crystal  space group  case  method  result  measured
TbCuTe2  P3m1  -  r2SCAN  volume 28 Å³ per atom  -
BeCs3I4Br  #140  -  r2SCAN  energy of formation -1.5 eV per atom  -
IrThP  #156  -  PBEsol  density 13.00 g/cm³; states at Fermi level 0.46 per eV per atom  -
GaAgS2  #21  temperature: 300  Boltzmann equation in PET-MAD, on a structure that the potential relaxed and DFT didn't  mean lattice thermal conductivity at 300 K by the Boltzmann equation in a learned potential 0.78 W/(m K); lattice thermal conductivity in its best direction at 300 K by the Boltzmann equation in a learned potential 0.96 W/(m K); lattice thermal conductivity in its worst direction at 300 K by the Boltzmann equation in a learned potential 0.66 W/(m K); ratio of the best direction's lattice thermal conductivity to the worst's at 300 K by the Boltzmann equation in a learned potential 1.45; mean lattice thermal conductivity with one isotope of each element at 300 K by the Boltzmann equation in a learned potential 0.79 W/(m K); mean width of the phonons, as a share of their frequency, at 300 K by the Boltzmann equation in a learned potential 3.9 %  GaAgS2 (chalcopyrite, I-42d): thermal conductivity = 0.015 W/(cm K)